Computed values

| compound | symmetry | case | method | remark | result |
|---|---|---|---|---|---|
| gaseous Sb(SiMe3)Cl2 | - | name: dichloro(trimethylsilyl)antimony | binary-encounter-Bethe (BEB) theory on Hartree-Fock orbitals with an ωB97M-V threshold | this method missed its lab check | total electron ionization (EI) cross-section maximum 22.2 Å² |
| Ga vacancy near the SiO₂/GaN(1-100) interface | - | 1.5 Å into the GaN from interface 2, at a site bonded to 4 N | DFT-HSE06 | one site in one model; the defect moves or rebonds away from this site | net spin moment of the cell at charge +2 1 Bohr magnetons; minimum nitrogen–nitrogen separation across the vacancy in the +2 charge state 1.11 Å; highest Hirshfeld atomic spin density, on Ga, q = +2 0.21 Bohr magnetons |
| bulk AlAs (F-43m) in which Cd substitutes for 6.25% of the Al (N_Cd = 1.4×10²¹ cm⁻³) | - | periodic array of neutral dopants, at the undoped r2SCAN lattice, no spin-orbit coupling | TASK on r2SCAN geometries | not checked against measurements | rms hole–impurity matrix element times supercell volume at momentum transfer 0.78 Å⁻¹, 0.18 eV from the band edge 120 eV Å³ |
| InAlP₂ (P-4m2) with 6.25% C substitution for P (1.4×10²¹ cm⁻³) | - | ordered alloy, periodic array of neutral dopants, at the undoped r2SCAN lattice, no spin-orbit coupling | TASK on r2SCAN geometries | not checked against measurements | undoped-host energy of the Γ–Z conduction valley 0.21 of the way from Γ toward Z, measured from the CBM 0.113 eV; Δ energy of the conduction valley 0.21 of the way from Γ to Z above the CBM, doped vs. undoped -0.044 eV; energy of the R-point conduction-band valley above the conduction-band minimum (undoped host) 0.117 eV; change upon doping in the energy offset of the R conduction valley from the CBM -0.053 eV |
| wurtzite-structure Zn₀.₆₇Mg₀.₃₃O with 12.5% cation-site occupancy by scandium and 6.25% charge-compensating metal-site vacancies | - | stress-free, one quasi-random Zn23Mg16Sc6O48 cell, single domain | DFT-HSE06 | the same calculation in r2SCAN+rVV10 missed its lab check; functionals disagree widely | clamped-film piezoelectric coefficient d33,f along c 18.78 pm/V |
| hydroxylated (0001) slab of wurtzite ZnO (bridging OH: 5.6 nm⁻²) | - | O atom (in C9H21O3Ti; bonded to C and Ti, and to Zn of the surface) of the adsorbed product of the step O-H* + Ti(OiPr)4 → O-Ti(OiPr)3* + iPrOH, coverage 0.92 per nm² | r2SCAN ΔSCF on r2SCAN+rVV10 geometries | its lab check passed, but had no case like this; the slab has an unscreened polarization field; the slab's own field lowers the top's lines by roughly 0.2 eV against the substrate's; the product may have lower forms | O 1s binding energy (referenced to the vacuum level of the adsorbate-free surface, calibrated to one measured line) 534.11 eV; ΔEB(O 1s) relative to the substrate line 0.83 eV; initial-state component of the O 1s binding energy shift with respect to the substrate line 0.09 eV |
| hydroxyl-covered α-Al₂O₃(1-102) bearing 4.1 bridging and 4.1 terminal OH per nm² | - | Cl atom (bonded to Hf, and to Al of the surface; accepting an H bond from O; one of 2 alike) of intact adsorbed HfCl4, coverage 0.82 per nm² | HSE06 ΔSCF on r2SCAN+rVV10 geometries | its lab check passed, but had no case like this; a bond of the surface opens | Cl 2p3/2 binding energy (referenced to the vacuum level of the adsorbate-free surface, calibrated to one measured line) 203.64 eV |
| layered hexagonal (held flat) ZnO with Na on 4.17% of the cation sites and Ga on 4.17% of the cation sites | - | stress-free, one quasi-random Zn44Na2Ga2O48 cell | DFT-r2SCAN | the same calculation in HSE06 missed its lab check | calculated bandgap energy (counting any defect levels) 1.4 eV |
| reaction MoH2Cp2* → MoH2(cyclo[CCHCHCHCH])(Cp)* + H* on Mo(111) | - | - | harmonic transition-state theory on optB88-vdW//rev-vdW-DF2 | the same calculation in rev-vdW-DF2 missed its lab check on barriers; it probably has a faster way to split; only an estimate, as no saddle converged; further bonds break past the saddle | log10 γ at 300 °C, γ = reaction probability per gas-surface collision 0.0 |
| surface reaction cyclo[C(CH₃)(SiCl₂)CHCHCHCH]* -> cyclo[C(CH₃)(SiCl)CHCHCHCH]* + Cl* on Si-terminated ZrSi₂(021) (cell setting with c < a < b) | - | - | optB88-vdW//rev-vdW-DF2 | not checked against measurements | reaction energy for separately adsorbed reactants and products -0.52 eV |
| NV₂ | P-31m, trigonal | vacancy-mediated migration of Pt, on V's site, paired with a vacancy of V | optB86b-vdW on r2SCAN geometries | not checked against measurements | solute–vacancy binding energy (positive = attractive) 0.54 eV |
| HfO2 | Pca21 | In on Hf's site, charge 0, spin 1/2, about C1 symmetry, nucleus: Hf with 7 O at 2.05 to 2.20 Å, 2.14 Å from the atom with the most spin | r2SCAN on HSE06 geometries | a lower, rearranged state exists; the electron may be partly the host's own | spin density integrated over the atom's Voronoi cell -0.006 electrons |
| GaInO₄Zn | P2/m, monoclinic | (Li_Zn–Mg_Zn) defect complex, Ga and Zn ordered in rows, charge +1, spin 1, about Cs symmetry, nucleus: O with 1 Li at 1.92 Å and 3 In at 2.14 to 2.15 Å, 2.84 Å from the atom with the most spin | DFT-HSE06 | - | ¹⁷O A-tensor eigenvalue of smallest magnitude 0.45 MHz; oxygen-17 hyperfine interaction tensor eigenvalue with the middle absolute value -6.95 MHz; ¹⁷O HFC principal value Aii (greatest in magnitude) -10.9 MHz; core correction A1c to the ¹⁷O Fermi-contact hyperfine coupling 5.10 MHz |
| gaseous GeCl2(CO) | - | name: carbonyldichlorogermanium | binary-encounter-Bethe (BEB) theory on G0W0 levels//ωB97X-D3(BJ) | not checked against measurements | electron-impact total ionization cross section (TICS) at 12 eV 0.428 Å²; electron-impact total ionization cross section (TICS) at 15 eV 2.25 Å²; electron-impact total ionization cross section (TICS) at 20 eV 5.37 Å²; electron-impact total ionization cross section (TICS) at 30 eV 9.70 Å²; electron-impact total ionization cross section (TICS) at 50 eV 12.9 Å²; electron-impact total ionization cross section (TICS) at 70 eV 13.4 Å² |
| P segregated at the Σ9 (114)[1-10] symmetric tilt grain boundary in fcc Cu | - | substituting for Cu 2.1 Å from the boundary plane, one solute atom per 1.08 nm² | DFT-r2SCAN | this method missed its lab check | segregation energy ΔE_seg from a bulk Cu substitutional site (negative if bound) -0.20 eV |
| sinoite (N₂OSi₂) | - | (N_O–N_O) defect complex, charge +1, spin 1/2, about Cs symmetry, nucleus: Si with 4 N at 1.69 to 1.84 Å, 1.84 Å from the atom with the most spin, mean of 2 alike | DD-PBE0 on HSE06 geometries | the isotropic part lacks core polarization | Fermi-contact hyperfine coupling a for silicon-29 16.6 MHz; ²⁹Si anisotropic hyperfine parameter b (with A∥ = a + 2b) 0.59 MHz |